Q: What does r2SCAN+rVV10 give for K4AgPu3Se8 (space group R-3m)?
A: The formation energy is -1.50 eV/atom.

Task: estimate the r²SCAN result for tetragonal TiNb$_{2}$B$_{2}$ (space group P4/mbm).
Answer: mean Bader basin volume (Ti) 10.1 Å³, mean Bader basin volume (Nb) 14.2 Å³ and mean Bader basin volume (B) 11.4 Å³

Task: estimate the r²SCAN result for HfTi3C2 (space group P-3m1).
Answer: elastic constant (C11) 345 GPa, elastic constant (C12) 63.3 GPa, elastic constant (C13) 51.1 GPa, elastic constant (C33) 269 GPa, elastic constant (C44) 15.4 GPa and elastic constant (C14) 34.6 GPa

Task: estimate the r²SCAN result for orthorhombic NiTiVS$_{4}$ (space group Imma).
Answer: states at the Fermi level 0.33 per eV per atom